formula; symmetry; theory; result
Cs3Al2H9; P63/mmc; r2SCANh; average volume per atom 18 Å³/atom
NbNi3O6; P21/c, no. 14; r2SCAN+U; magnetic moment per atom 0.0 μ_B/atom
Au2GaSi2; P-3m1; r2SCAN meta-GGA; "theoretical density 8.21 g cm⁻³; energy above the lowest-energy combination of other phases 123 meV atom⁻¹; cohesive energy E_c 3.78 eV/atom; DOS(E_F) 0.23 per eV per atom"
BeLi2GeO4; Pc, no. 7; r2SCAN+rVV10; "theoretical density 3.58 g cm⁻³; energy above the lowest-energy combination of other phases -13 meV atom⁻¹; cohesive energy E_c 5.23 eV/atom"